Simulation summary

At the r2SCAN+rVV10 level, a substitutional Zr impurity (Zr(Co)) in hcp cobalt (on 1 of 36 sublattice sites) (remark: doubtful) shows a total spin magnetic moment of the cell of 59.61 μ_B.